First-principles data

Crystal	Symmetry	Method	Result
Eu2SI2	R-3m	r²SCAN+rVV10	mean Bader charge on europium atoms 1.46 e; mean Bader charge on sulfur atoms -1.50 e; mean Bader charge on iodine atoms -0.71 e
Mg2Pd3Si	Cmmm	r²SCAN	mean Bader charge on magnesium atoms 1.59 e; mean Bader charge on palladium atoms -1.22 e; mean Bader charge on silicon atoms 0.47 e
Ti5MoIr6	Immm	r²SCAN	mean Bader charge on titanium atoms 1.55 e; mean Bader charge on molybdenum atoms 0.50 e; mean Bader charge on iridium atoms -1.37 e
Ba6In2O	Fm-3m	r²SCAN	mean Bader charge on barium atoms 1.00 e; mean Bader charge on indium atoms -2.08 e; mean Bader charge on oxygen atoms -1.48 e